Compound & Symmetry & System & Method & Result \\
\hline
TiFeCo2 & P4/mmm & (111) surface & r2SCAN & E_surf 2.31 J m-2 \\
Li2PrNdTe4 & P2/m & (1 0 -1) slab & r2SCAN & E_surf 0.40 J m-2 \\
SrBi2O4 & P2_1/m & - & HSE06 & calculated VBM–CBM gap 2.18 eV \\
CsBa4Si5 & Cmcm & - & r2SCAN+rVV10 & theoretical density 3.83 g/cm3; energy relative to competing phases 39 meV/atom; cohesive energy Ec 3.82 eV/atom; DOS(EF) 0.60 per eV per atom \\